Computed values

Crystal, Space group, Case, Functional, Remark, Result
Y₂LiSb₄, P4̄m2, -, r2SCAN, -, density of electronic states g(E) within roughly 0.2 eV on either side of the Fermi level 0.338 states/eV per atom
NbRuIrCo, Pmmm, at 4.5 GPa, optB88-vdW, -, density of electronic states g(E) within roughly 0.2 eV on either side of the Fermi level 0.871 states/eV per atom; mean magnitude of the group velocity on the Fermi surface 4.104 10⁵ m/s
CaIr₂SiGe, I4mm, +1% biaxial strain in the (100) plane, LDA, -, density of electronic states g(E) within roughly 0.2 eV on either side of the Fermi level 0.280 states/eV per atom; strain energy 2.869 meV per atom; mean in-plane stress (negative in compression) 2.650 GPa
RbAg₅, P6/mmm, -, PBEsol, doubtful, density of electronic states g(E) within roughly 0.2 eV on either side of the Fermi level 0.234 states/eV per atom
TaNi₆In, P4/mmm, -, MS0, -, density of electronic states g(E) within roughly 0.2 eV on either side of the Fermi level 0.262 states/eV per atom
BaPt₃Ag₂, P6/mmm, -, rev-vdW-DF2, -, density of electronic states g(E) within roughly 0.2 eV on either side of the Fermi level 0.347 states/eV per atom
ordered Ta₀.₂Nb₀.₈, R3̄m, on the lattice of TaMo4, r2SCAN, -, density of electronic states g(E) within roughly 0.2 eV on either side of the Fermi level 1.194 states/eV per atom
ordered In₀.₅Ga₀.₅P₀.₅Sb₀.₅, R3m, "+3.6% uniaxial strain along [0001], other dimensions held", HSE06, -, density of electronic states g(E) within roughly 0.2 eV on either side of the Fermi level 0.040 states/eV per atom; strain energy 12.84 meV per atom; stress along the uniaxial loading direction (positive for tension) 4.056 GPa
MgNi, P4/mmm, -, SCAN, -, density of electronic states g(E) within roughly 0.2 eV on either side of the Fermi level 0.341 states/eV per atom; mean magnitude of the group velocity on the Fermi surface 6.130 10⁵ m/s
RuSi, P21/c, -, vdW-DF-cx, -, density of electronic states g(E) within roughly 0.2 eV on either side of the Fermi level 0.545 states/eV per atom
SrNb₂Au₂, I4/mmm, -, LDA, -, density of electronic states g(E) within roughly 0.2 eV on either side of the Fermi level 1.038 states/eV per atom
ZrTiMo2N2, Pm, -, rSCAN, -, density of electronic states g(E) within roughly 0.2 eV on either side of the Fermi level 0.532 states/eV per atom
LaZn₃Al, I4mm, -, LDA, -, density of electronic states g(E) within roughly 0.2 eV on either side of the Fermi level 0.417 states/eV per atom
SrPd4Ag, F-43m, -, WC, -, density of electronic states g(E) within roughly 0.2 eV on either side of the Fermi level 0.661 states/eV per atom
CaCu2Ge2, I4/mmm, -, r2SCAN, -, "density of electronic states g(E) within roughly 0.2 eV on either side of the Fermi level 0.297 states/eV per atom; unscreened plasma energy averaged over polarisation directions 6.003 eV; in-plane Drude plasma frequency 5.470 eV; unscreened plasma frequency along c 6.946 eV; (ρλ)_avg over directions 12.56 10⁻¹⁶ Ω m²; bulk resistivity × MFP, basal plane 14.75 10⁻¹⁶ Ω m²"
Al5Ge, Cmmm, -, PBEsol, -, density of electronic states g(E) within roughly 0.2 eV on either side of the Fermi level 0.420 states/eV per atom
V₂PdN, P6₃/mmc, -, HISS, -, density of electronic states g(E) within roughly 0.2 eV on either side of the Fermi level 0.434 states/eV per atom
Tl₂At₃, I4₁/amd, -, MVS, "doubtful: the k-mesh, or the interpolation on it, may be too coarse", density of electronic states g(E) within roughly 0.2 eV on either side of the Fermi level 0.123 states/eV per atom
Sn3SiGe4, Amm2, -, r²SCAN-L, -, density of electronic states g(E) within roughly 0.2 eV on either side of the Fermi level 0.056 states/eV per atom
WPdPt, Cmcm, +2.4% biaxial strain in the (100) plane, vdW-DF3-opt1, -, density of electronic states g(E) within roughly 0.2 eV on either side of the Fermi level 0.647 states/eV per atom
LaHf2Ga2, I4/mmm, -, HSE06, -, density of electronic states g(E) within roughly 0.2 eV on either side of the Fermi level 0.797 states/eV per atom
Hf₄ZrRh, P4/mmm, -, PBEsol+SOC, -, density of electronic states g(E) within roughly 0.2 eV on either side of the Fermi level 1.057 states/eV per atom
Sr3CoO6, C2/m, -, PBEsol, -, density of electronic states g(E) within roughly 0.2 eV on either side of the Fermi level 0.669 states/eV per atom; spin polarisation in the vicinity of the Fermi level -99.23 %; largest local spin magnetic moment μ_spin 1.529 Bohr magnetons
B2NSb, R3m, -, LDA, -, density of electronic states g(E) within roughly 0.2 eV on either side of the Fermi level 0.166 states/eV per atom
CaAg₂In, Fm3̄m, at 4.5 GPa, r2SCAN, -, density of electronic states g(E) within roughly 0.2 eV on either side of the Fermi level 0.402 states/eV per atom; mean magnitude of the group velocity on the Fermi surface 8.327 10⁵ m/s
ordered WZr₀.₅Ti₀.₅N₂, P3m1, -, SCAN, -, density of electronic states g(E) within roughly 0.2 eV on either side of the Fermi level 0.461 states/eV per atom
LaPdSn, P6̄2m, +1.5% uniaxial strain along [11-20], PBEsol, -, density of electronic states g(E) within roughly 0.2 eV on either side of the Fermi level 0.286 states/eV per atom; strain energy 1.544 meV per atom; stress along the uniaxial loading direction (positive for tension) 1.455 GPa
La3FeSn, P4mm, -, r2SCAN, -, density of electronic states g(E) within roughly 0.2 eV on either side of the Fermi level 0.504 states/eV per atom
HfTi2Te6, P-31m, -2% biaxial strain in the (0001) plane, HSE06+D3(BJ), -, density of electronic states g(E) within roughly 0.2 eV on either side of the Fermi level 0.302 states/eV per atom; mean in-plane stress (negative in compression) -2.185 GPa
MgLa3Y2, P4/mmm, -, r2SCAN, doubtful: it relaxed to a cell whose proportions differ from the given one's by over 8%, density of electronic states g(E) within roughly 0.2 eV on either side of the Fermi level 1.409 states/eV per atom; VRH shear modulus G 14.38 GPa; modulus of elasticity (Hill average) 37.53 GPa; elastic constant C11 52.84 GPa; elastic constant C12 12.03 GPa; elastic constant C13 30.40 GPa
NaAgBr₆, R3̄, -, PBEsol, -, density of electronic states g(E) within roughly 0.2 eV on either side of the Fermi level 0.835 states/eV per atom
CaAg₅Mg, I4̄m2, -, LDA (VWN), -, density of electronic states g(E) within roughly 0.2 eV on either side of the Fermi level 0.395 states/eV per atom